With GGA-PBEsol, we obtain for a neutral aluminum antisite on the arsenic site (Al_As) (site 2 of 3) in Al₂AsSb (#156) (48-atom simulation cell, with respect to the elemental phases) (remark: doubtful) a formation energy of 2.93 eV.